First-principles data

According to DFT (r2SCAN), cubic Sr3AsCl3 (Pm-3m) has a volume of 32 Å³/atom. At the GFN1-xTB (tight binding) level, trigonal ordered In0.5Ga0.25Al0.25P (P3m1) (at 4 GPa) shows a lowest optical phonon at the zone centre (negative if imaginary) of 33.62 cm⁻¹. According to DFT (PBEsol), monoclinic Cs2ThCl4IBr (Cm) has a shear modulus (Hill average) of 3.78 GPa, a Young's modulus (Hill average) of 10.11 GPa, a highest zone-centre vibration of the computed cell of 283.1 cm⁻¹, an energy of mixing from Cs2ThCl4Br2 and Cs2ThCl4I2 in the C2/m structure of 3.059 meV/atom, a Poisson's ratio (Hill average) of 0.338 and a longitudinal speed of sound in a polycrystal of 1.900 km/s. According to DFT (PBEsol), tetragonal Au4Si (I-42m) (-3% uniaxial strain along [110]) has a lowest optical phonon at the zone centre (negative if imaginary) of 29.95 cm⁻¹. At the DFT (r2SCAN) level, orthorhombic Ba4BiAsO8 (Cmmm) (+0.75% uniaxial strain along [100]) shows an energy relative to the unstrained cell of 0.377 meV/atom and a uniaxial stress, positive in tension of 0.960 GPa. At the HLE17 level, tetragonal NaMg4SbBi2 (P4/mmm) shows a calculated smallest direct gap of 0.832 eV. At the DFT (r2SCAN) level, monoclinic ordered K0.5Na0.5H2N (Pm) shows a density of 1.601 g/cm³, a mean distance to the nearest neighbour of 1.396 Å, a lattice constant a of 4.630 Å, a lattice constant b of 3.623 Å, a lattice constant c of 5.910 Å and a β of the conventional cell of 99.88 °. According to DFT (r2SCAN), triclinic Cd2Zn4SeS5 (P1) (+3% uniaxial strain along [001], other dimensions held) has a mean distance to the nearest neighbour of 2.396 Å, a shortest distance from S to its first shell of neighbours of 2.339 Å and a longest distance from S to its first shell of neighbours of 2.579 Å. At the WC level, VPd2Cu (I4/mmm) shows a calculated band gap of 0.0 eV. At the RS-DDH level, cubic KSrRhH6 (F-43m) (+3% biaxial strain in the (110) plane) shows a calculated smallest direct gap of 5.511 eV. At the hybrid DFT (HSE06) level, K2NiF4-type barium orthostannate (-1% uniaxial strain along [001]) shows a mean transverse strain of 0.294 %. According to DFT-LDA, tetragonal AgGa4AlTe8 (P-42m) has an energy of formation of -0.3 eV/atom. At the hybrid DFT (HSE06) level, tetragonal Y2RuAl (P4/mmm) shows an energy of formation of -0.5 eV/atom. According to hybrid DFT (HSE06), L12 NbRu3 (Pm-3m) (-1.6% biaxial strain in the (111) plane) has a lowest optical phonon at the zone centre (negative if imaginary) of 138.9 cm⁻¹. According to hybrid DFT (HSE06), MoO2Br2 (Cc) has a calculated smallest direct gap of 2.125 eV. According to PET-MAD-S 1.6 (machine-learned potential), trigonal ordered La3CuSi0.5Ge0.5Se7 (P3) has a transverse speed of sound in a polycrystal of 2.060 km/s and an elastic Debye temperature of 231.7 K. At the HSE06+D3 level, InAlCl6 (C2) shows a calculated band gap of 5.3 eV. At the DFT (r2SCAN) level, orthorhombic La6Cu3Ni (Amm2) (-0.5% uniaxial strain along [010]) shows a density of states within about 0.2 eV of the Fermi level of 0.957 states/eV per atom, an energy relative to the unstrained cell of 0.102 meV/atom and a uniaxial stress, positive in tension of -0.229 GPa. According to PET-OMat-S+D3(BJ) (machine-learned potential), cubic Ba6GeO8 (Fm-3m) has a volume of 21 Å³/atom. At the DFT (PBEsol) level, monoclinic Gd6As2PSb3 (C2/m) (remark: without LO-TO splitting) shows a top optical phonon of 240 cm-1. According to GW (G₀W₀@HSE06), rhombohedral ordered Sc0.5Ga0.5N (R-3m) (+0.8% uniaxial strain along [11-20]) has a calculated band gap of 2.8 eV. According to DFT (r2SCAN), hexagonal Ca5Mg (P-62m) has a resistivity from phonons at 300 K (in the basal plane) of 31.62 μΩ cm, a resistivity from phonons at 300 K (along c) of 42.21 μΩ cm, an electron-phonon coupling constant λ of 0.194 and an electrons' mean free path at 300 K of 9.195 nm. According to PET-OMAD-S (machine-learned potential), CaPbSSe (R3m) has a lowest optical phonon at the zone centre (negative if imaginary) of 64.79 cm⁻¹, a mean lattice thermal conductivity at 300 K of 1.678 W/(m K), a lattice thermal conductivity across the c axis at 300 K of 1.621 W/(m K), a lattice thermal conductivity along the c axis at 300 K of 1.792 W/(m K) and a mean lattice thermal conductivity at 300 K with a single isotope of each element of 1.684 W/(m K). At the DFT (r2SCAN) level, monoclinic Fe2Pt3Ni (C2/m) shows a net moment of 1.5 μB/atom.